First-principles data

Calculations on Ta4VRu3 (Pmmm) with DFT (r2SCAN) yield a heat of formation of -0.4 eV/atom.
Calculations on tetragonal barium nickel palladium antimonide (Ba₂NiPd₃Sb₄) (P-4m2, tetragonal) with DFT (r2SCAN) yield a heat of formation of -0.8 eV/atom.
With DFT (r2SCAN), we obtain for hexagonal La-Y-In compound LaYIn₆ (P-6m2, hexagonal) a heat of formation of -0.5 eV/atom.
With DFT (r2SCAN), we obtain for MgZrPd6 (P4/mmm) a heat of formation of -0.7 eV/atom.